DFT results

When hexagonal GdInO₃ (ion: O, by: vacancy, charge: 0, directions: 3) is calculated with r2SCAN (on a learned potential's structures, which DFT didn't relax again where its forces were small, with any size correction from that potential's own relaxations) (remark: here with no correction for the supercell's size), the 3D percolation barrier for oxygen vacancy hopping in an uncharged cell is 2.47 eV.